PBE0-D3(BJ)//ωB97X-D3(BJ) gives the gas-phase reaction RuF5 + CH3CH2OH → Ru(CH3CH2O)F4 + HF (remark: the same calculation in ωB97M-V missed its lab check on activation energies; the saddle lies below the separated products) an enthalpy change from separated reactants to the quartet-path TS at 298 K of -92.0 kJ/mol.
optB88-vdW//rev-vdW-DF2 predicts that the reaction Ti(CH3CH(CH3)O)4(g) + NH3(g) → TiN(s) + 3 CH3C(CH3)O(g) + CH3CH2CH3(g) + 3/2 H2(g) + H2O(g) (remark: this method missed its lab check, putting depositions too far uphill) has an electronic contribution to the reaction energy of 2.88 eV, a free energy change of the reaction at 200 °C, 1 bar of each gas of -1.01 eV, a free energy change of the reaction at 300 °C, 1 bar of each gas of -1.70 eV and a free energy change of the reaction at 400 °C, 1 bar of each gas of -2.37 eV.